compound  symmetry  theory  result
GaZr2N  P63/mmc  DFT (r2SCAN)  reflectivity (450 nm) 58 %; reflectivity (550 nm) 56 %; reflectivity (633 nm) 52 %; reflectivity (650 nm) 52 %
BiYRb2Te4  P2/m  r2SCAN+rVV10  principal EFG component Vzz at the Y site 0.88 ×10²¹ V/m²; EFG asymmetry parameter η at the Y site 0.72; principal EFG component Vzz at the Bi site 5.56 ×10²¹ V/m²; EFG asymmetry parameter η at the Bi site 0.49; magnitude of CQ(Bi) 56.7 MHz; maximum bismuth nuclear quadrupole resonance (NQR) frequency 9.27 MHz
BaCoTeO6  C2  r2SCAN+U  magnitude of CQ(Co) 139 MHz; maximum cobalt nuclear quadrupole resonance (NQR) frequency 29.1 MHz; principal EFG component Vzz at the Te site 5.27 ×10²¹ V/m²; EFG asymmetry parameter η at the Te site 0.18
Ra5HO4  C2/m  DFT (r2SCAN)  calculated band gap 0.00 eV
Cr2Ba3O7  P-1  r2SCAN+U  bulk/shear modulus ratio 1.80; longitudinal acoustic velocity 5.19 km s⁻¹; speed of sound (transverse waves) 2.93 km s⁻¹; Debye-averaged speed of sound 3.26 km s⁻¹; Debye temp. 405 K; minimum lattice thermal conductivity 1.1 W/mK
Pb2Pt3O8  C2/m  r2SCAN+rVV10  valence band DOS mass 3.3 mₑ; VB effective density of states at room temperature 1.5e+20 cm^-3; energy offset between the first and second valence bands 0.46 eV
BiLa3O4Se3  Amm2  r2SCAN shifted to the HSE06 gap with spin–orbit coupling  calculated energy difference ΔE (absorption onset minus band gap) 0.19 eV; optical absorption edge at 10 μm⁻¹ (direct transitions only) 2.44 eV; direct absorption coefficient at 589 nm 0.00 per μm; ideal PCE at 0.5 μm absorber thickness (direct transitions only) 16.0 %
Al2AuNi  P4/mmm  DFT (r2SCAN)  Ni 3d PDOS per atom integrated over occupied states 9.0; EF-referenced center of mass of the occupied Ni 3d partial DOS -2.54 eV; Au 5d PDOS per atom integrated over occupied states 9.6; EF-referenced center of mass of the occupied Au 5d partial DOS -6.15 eV; Al 3p PDOS per atom integrated over occupied states 2.4; EF-referenced center of mass of the occupied Al 3p partial DOS -4.95 eV
AgLuBaSe2S  Cmcm  hybrid DFT (HSE06)  calculated minimum direct band gap 2.57 eV; calculated Eg (with SOC) 2.10 eV
AgMg5Ca6  Cmmm  DFT (r2SCAN)  volume 30.2 Å³ per atom
SrRuAl4  Pmma  DFT (r2SCAN)  E_form -0.45 eV per atom
Ni6NbMg  P4/mmm  DFT (r2SCAN)  Fermi-level density of states 0.53 per eV per atom